Simulation summary

| Compound | Space group | Theory | Result | measured |
|---|---|---|---|---|
| KInGeO4 | P21/m | r²SCAN shifted to the HSE06 gap | refractive index at 589 nm (nearly perpendicular to the ab plane) 1.73; refractive index at 589 nm (along b) 1.75; refractive index at 589 nm (at 8° from a) 1.81 | - |
| Ba2RhNpS6 | C2/m | r²SCAN shifted to the HSE06 gap | refractive index at 589 nm (along a) 3.04; refractive index at 589 nm (along b) 3.05; refractive index at 589 nm (perpendicular to the ab plane) 3.55 | - |
| Rb3YPu2Te6 | C2/m | r²SCAN+rVV10 shifted to the HSE06 gap | refractive index at 589 nm (nearly perpendicular to the ab plane) 2.35; refractive index at 589 nm (at 37° from b) 2.64; refractive index at 589 nm (at 36° from a) 2.70 | - |
| Cs2NaAlP2 | Ibam | r²SCAN+rVV10 shifted to the HSE06 gap | refractive index at 589 nm (along a) 2.64; refractive index at 589 nm (along b) 2.62; refractive index at 589 nm (along c) 2.77 | - |
| CoV5(PO4)6 | P1 | r²SCAN+U shifted to the HSE06 gap | refractive index at 589 nm (at 23° from c) 2.02; refractive index at 589 nm (at 57° from b) 2.10; refractive index at 589 nm (at 47° from a) 2.13 | - |
| MgMn5Ti(PO4)6 | P1 | r²SCAN+U shifted to the HSE06 gap | refractive index at 589 nm (nearly perpendicular to the ab plane) 1.76; refractive index at 589 nm (at 27° from b) 1.88; refractive index at 589 nm (at 26° from a) 1.96 | - |
| TlGdW2O8 | C2/c | r²SCAN shifted to the HSE06 gap | refractive index at 589 nm (at 64° from a) 2.27; refractive index at 589 nm (at 24° from c) 2.29; refractive index at 589 nm (along b) 2.34 | - |
| Mg2TiO4 | C2 | r²SCAN shifted to the HSE06 gap | refractive index at 589 nm (at 34° from a) 1.95; refractive index at 589 nm (along b) 1.97; refractive index at 589 nm (at 34° from c) 1.99 | Mg2TiO4 (cubic, Fd-3m): refractive index 1.959 (at 589 nm) |